Computed values

r2SCAN predicts that an O atom (bonded to 2 In and 1 Ga; 2.96 Å from the defect) at interstitial H (charge -1; as a hydroxyl; nearest metals Ga at 2.4 Å, Ga at 2.5 Å, Ga at 2.7 Å, In at 2.8 Å and Ga at 2.9 Å) in am-InGaZnO₄ (remark: such values missed their lab check; a learned potential made the glass; it may ionize in a larger cell; metals trap two of the electrons, and in HSE06 such forms are almost never as stable as charge +1) has a quadrupole coupling C_Q of ¹⁷O of 5.40 MHz and a field-gradient asymmetry η of 0.14.
r2SCAN with semicore states gives an O atom (bonded to 4 Zn at 1.90 to 2.03 Å) in Ga-Zn-O in the amorphous phase (Ga:Zn at. ratio 1:5) (quenched, defect-free, sample ID 1) (remark: such values missed their lab check; a learned potential made the glass; the sign means little, as η is near 1) a quadrupole coupling C_Q of ¹⁷O of -1.83 MHz.
HSE06 on r2SCAN geometries gives an O atom (bonded to 3 Ga; 3.05 Å from the defect) at an O vacancy holding two H (charge +2; as one H on metal and a hydroxyl; the missing O was bonded to 3 Ga; nearest metals Ga at 1.8 Å, Ga at 1.8 Å, Ga at 2.6 Å, Ga at 3.1 Å and Ga at 3.5 Å) in am-Ga₂O₃ (remark: such values missed their lab check; a learned potential made the glass) a quadrupole coupling C_Q of ¹⁷O of 4.32 MHz.
LAK on r2SCAN geometries gives an O atom (bonded to 1 Ga and 2 Zn; 2.49 Å from the defect) at interstitial H (charge -1; as H on metal; nearest metals Ga at 1.7 Å, Zn at 1.8 Å, Zn at 2.7 Å, Ga at 3.0 Å and Ga at 3.1 Å) in a-In–Ga–Zn–O with cation ratio In:Ga:Zn = 2:2:1 (remark: such values missed their lab check; a learned potential made the glass; usually not the lowest form at this charge) a quadrupole coupling C_Q of ¹⁷O of 4.08 MHz.
LAK on r2SCAN geometries predicts that an O atom (bonded to 1 In, 1 Ga and 2 Zn; to 1 In, 1 Ga and 1 Zn without the defect; 2.77 Å from the defect) at interstitial H (charge -1; as a hydroxyl; nearest metals Zn at 2.3 Å, Ga at 2.5 Å, In at 2.7 Å, In at 2.7 Å and In at 2.7 Å) in a-In–Ga–Zn–O with cation ratio In:Ga:Zn = 3:2:1 (remark: such values missed their lab check; a learned potential made the glass; it may ionize in a larger cell; metals trap two of the electrons, and in HSE06 such forms are almost never as stable as charge +1; includes a lasting rearrangement of the glass) has a quadrupole coupling C_Q of ¹⁷O of 2.79 MHz.
r2SCAN gives an O atom (bonded to 2 In and 1 Zn; 2.41 Å from the defect) at interstitial H (charge -1; as a hydroxyl; nearest metals In at 2.6 Å, In at 2.6 Å, Ga at 2.7 Å, Zn at 2.8 Å and In at 3.1 Å) in amorphous In-Ga-Zn oxide (In:Ga:Zn = 3:1:2) (remark: such values missed their lab check; a learned potential made the glass; it may ionize in a larger cell; metals trap two of the electrons, and in HSE06 such forms are almost never as stable as charge +1) a quadrupole coupling C_Q of ¹⁷O of 2.91 MHz and a field-gradient asymmetry η of 0.42.
r2SCAN gives an O atom (bonded to 4 In; 2.61 Å from the defect) at an O vacancy holding two H (charge 0; as two H on metals; the missing O was bonded to 3 In; nearest metals In at 2.0 Å, In at 2.4 Å, In at 2.5 Å, In at 2.6 Å and In at 3.1 Å) in amorphous In-Ga-Zn oxide (In:Ga:Zn = 5:1:6) (remark: such values missed their lab check; a learned potential made the glass; includes a lasting rearrangement of the glass) a quadrupole coupling C_Q of ¹⁷O of 2.73 MHz and a field-gradient asymmetry η of 0.45.